trigonal Al1 Rh2 Si2 [P-3m1, trigonal]
functional: DFT (r2SCAN)
ρ_calc: 6.69 g/cm³
formation energy with respect to competing phases: 86 meV/atom
cohesive energy: 5.48 eV per atom
Fermi-level density of states: 0.25 per eV per atom

triclinic C27 N27 Ti53 Y1 [P1, triclinic]
functional: DFT (r2SCAN)
ρ_calc: 5.17 g/cm³
formation energy with respect to competing phases: 28 meV/atom
cohesive energy: 6.92 eV per atom
Fermi-level density of states: 0.32 per eV per atom

orthorhombic Ge1 Ru2 [Pnma, orthorhombic]
functional: DFT (r2SCAN)
ρ_calc: 11.06 g/cm³
formation energy with respect to competing phases: 98 meV/atom
cohesive energy: 5.57 eV per atom
Fermi-level density of states: 0.79 per eV per atom

monoclinic Bi1 S6 Sb3 [P21/m, monoclinic]
functional: r²SCAN+rVV10
ρ_calc: 5.14 g/cm³
formation energy with respect to competing phases: 2 meV/atom
cohesive energy: 3.29 eV per atom

Lu7Bi8MnO32 [C2]
functional: B3LYP
ρ_calc: 8.80 g/cm³

orthorhombic Ba2 Bi1 Fe1 S5 [Pnma, orthorhombic]
functional: r²SCAN+rVV10
ρ_calc: 4.89 g/cm³
formation energy with respect to competing phases: -26 meV/atom
cohesive energy: 4.49 eV per atom

B2 ScAg [Pm-3m]
functional: DFT (PBEsol)
ρ_calc: 6.56 g/cm³
formation energy with respect to competing phases: -25 meV/atom
Fermi-level density of states: 0.76 per eV per atom

Sc2SiSe [Cmcm]
functional: hybrid DFT (HSE06)
ρ_calc: 4.30 g/cm³
formation energy with respect to competing phases: 7 meV/atom

trigonal Ag2 Rb1 S4 Sb1 [P3221, trigonal]
functional: DFT (r2SCAN)
ρ_calc: 4.25 g/cm³
formation energy with respect to competing phases: -7 meV/atom
cohesive energy: 3.11 eV per atom

orthorhombic B2 C2 Mo3 Zr1 [Amm2, orthorhombic]
functional: DFT (r2SCAN)
ρ_calc: 8.02 g/cm³
formation energy with respect to competing phases: 63 meV/atom
cohesive energy: 6.77 eV per atom
Fermi-level density of states: 0.32 per eV per atom

monoclinic B2 O6 Pb3 [C2/m, monoclinic]
functional: optB86b-vdW
ρ_calc: 7.39 g/cm³
formation energy with respect to competing phases: 16 meV/atom

MoSeS [P-3m1]
functional: r²SCAN+D4
ρ_calc: 5.83 g/cm³
formation energy with respect to competing phases: 16 meV/atom

orthorhombic As1 Ba2 Pd8 [Amm2, orthorhombic]
functional: DFT (r2SCAN)
ρ_calc: 9.10 g/cm³
formation energy with respect to competing phases: -8 meV/atom
cohesive energy: 4.17 eV per atom
Fermi-level density of states: 0.46 per eV per atom

sulvanite-type Cu3VSe4
functional: DFT (PBEsol)
ρ_calc: 5.54 g/cm³
formation energy with respect to competing phases: -107 meV/atom

tetragonal Ge1 Si2 Ti5 [I4/mcm, tetragonal]
functional: DFT (r2SCAN)
ρ_calc: 4.91 g/cm³
formation energy with respect to competing phases: 31 meV/atom
cohesive energy: 5.33 eV per atom
Fermi-level density of states: 0.67 per eV per atom

hexagonal C2 Si1 Ti4 [P63/mmc, hexagonal]
functional: DFT (r2SCAN)
ρ_calc: 4.44 g/cm³
formation energy with respect to competing phases: 130 meV/atom
cohesive energy: 6.31 eV per atom
Fermi-level density of states: 0.48 per eV per atom

cubic perovskite BaTiO3
functional: DFT (r2SCAN)
ρ_calc: 6.08 g/cm³
formation energy with respect to competing phases: 9 meV/atom
cohesive energy: 6.45 eV per atom
experimental value: density 6 g/cm³ (cubic perovskite, approximate)

monoclinic Cd1 Cu2 Ge1 Se1 Te3 [Cm, monoclinic]
functional: r²SCAN+rVV10
ρ_calc: 6.00 g/cm³
formation energy with respect to competing phases: 25 meV/atom
cohesive energy: 3.22 eV per atom

stannite-type Cu2CdSnSe4
functional: DFT (r2SCAN)
ρ_calc: 5.71 g/cm³
formation energy with respect to competing phases: 7 meV/atom
cohesive energy: 3.23 eV per atom
experimental value: density 5.77 g/cm³ (tetragonal)

cubic In5 O12 Y3 [Ia-3d, cubic]
functional: DFT (r2SCAN)
ρ_calc: 6.24 g/cm³
formation energy with respect to competing phases: 105 meV/atom
cohesive energy: 5.43 eV per atom

rhombohedral La3 O3 Se1 [R-3, rhombohedral]
functional: r²SCAN+rVV10
ρ_calc: 5.94 g/cm³
formation energy with respect to competing phases: 36 meV/atom
cohesive energy: 6.73 eV per atom

tetragonal Al1 Fe1 [P4/mmm, tetragonal]
functional: DFT (r2SCAN)
ρ_calc: 5.46 g/cm³
formation energy with respect to competing phases: 47 meV/atom
cohesive energy: 4.33 eV per atom
Fermi-level density of states: 0.50 per eV per atom
experimental value: Al1 Fe1 (Pm-3m): density 5.56 g/cm³

monoclinic As5 La6 Te1 [C2/m, monoclinic]
functional: r²SCAN+rVV10
ρ_calc: 6.14 g/cm³
formation energy with respect to competing phases: -1 meV/atom
cohesive energy: 5.47 eV per atom
Fermi-level density of states: 0.21 per eV per atom

tetragonal Cu1 In8 Y2 [P4/mmm, tetragonal]
functional: DFT (r2SCAN)
ρ_calc: 7.41 g/cm³
formation energy with respect to competing phases: 19 meV/atom
cohesive energy: 3.23 eV per atom
Fermi-level density of states: 0.34 per eV per atom

ZrNiGe2 [P4/nmm]
functional: DFT (r2SCAN)
ρ_calc: 7.58 g/cm³
formation energy with respect to competing phases: 49 meV/atom
cohesive energy: 5.12 eV per atom
Fermi-level density of states: 0.54 per eV per atom

trigonal Ca1 Ga1 Ge1 H1 [P3m1, trigonal]
functional: DFT (r2SCAN)
ρ_calc: 4.36 g/cm³
formation energy with respect to competing phases: -21 meV/atom
cohesive energy: 3.31 eV per atom

rhombohedral La6 O12 W1 [R-3, rhombohedral]
functional: DFT (r2SCAN)
ρ_calc: 6.59 g/cm³
formation energy with respect to competing phases: -14 meV/atom
cohesive energy: 6.96 eV per atom

tetragonal Pt2 Th1 [I4/mmm, tetragonal]
functional: r²SCAN+rVV10
ρ_calc: 16.56 g/cm³
formation energy with respect to competing phases: -63 meV/atom
cohesive energy: 7.50 eV per atom
Fermi-level density of states: 0.29 per eV per atom

hexagonal B3 Rh7 [P63mc, hexagonal]
functional: DFT (r2SCAN)
ρ_calc: 10.78 g/cm³
formation energy with respect to competing phases: 19 meV/atom
cohesive energy: 5.93 eV per atom
Fermi-level density of states: 0.96 per eV per atom
experimental value: density 10.823 g/cm³ (X-ray)

LuAlO3 perovskite
functional: DFT (r2SCAN)
ρ_calc: 8.37 g/cm³
formation energy with respect to competing phases: 8 meV/atom
cohesive energy: 6.90 eV per atom
experimental value: density 8.3 g/cm³ (perovskite, single crystal, Ce-activated)

orthorhombic Ga10 N20 P1 Ti40 [Amm2, orthorhombic], no spin
functional: DFT (r2SCAN)
ρ_calc: 5.48 g/cm³
cohesive energy: 5.72 eV per atom
Fermi-level density of states: 0.502 per eV per atom

cubic Cs2NaSbCl6
functional: r²SCAN+rVV10
ρ_calc: 3.40 g/cm³
formation energy with respect to competing phases: -4 meV/atom
cohesive energy: 3.20 eV per atom